r2SCAN on HSE06 geometries run on monoclinic O₂Zr, complex of a Si substitutional on Zr and a Ti substitutional on Zr, charge -1, spin 1/2, about C1 symmetry, nucleus: Ti with 7 O at 2.01 to 2.37 Å and 1 Si at 2.84 Å, part of the defect and with the most spin (remark: transition-metal guests' couplings missed their lab check; the orbital term is left out, and may be large; in a test radical the isotropic part was over 25% off the all-electron value) finished: A_dip(⁴⁷Ti) (A∥ = A_iso + 2A_dip) = 15.4 MHz
DD-PBE0 on HSE06 geometries run on 4H-SiC [P63mc], N on C's site next to Ti on Si's site, 4H polytype, charge 0, spin 1/2, on the hexagonal site of C and the quasi-cubic site of Si, about Cs symmetry, nucleus: Ti with 3 C at 2.01 to 2.13 Å and 1 N at 2.11 Å, part of the defect and with the most spin (remark: transition-metal guests' couplings missed their lab check; the orbital term is left out, and may be large) finished: A_dip(⁴⁷Ti) (A∥ = A_iso + 2A_dip) = 12.2 MHz
DFT-HSE06 run on rock-salt MgO, complex of a B substitutional on Mg and a Ti substitutional on Mg, charge +1, spin 1, about C1 symmetry, nucleus: Ti with 6 O at 2.08 to 2.25 Å, part of the defect and with the most spin (remark: transition-metal guests' couplings missed their lab check; the orbital term is left out, and may be large) finished: A_dip(⁴⁷Ti) (A∥ = A_iso + 2A_dip) = -7.51 MHz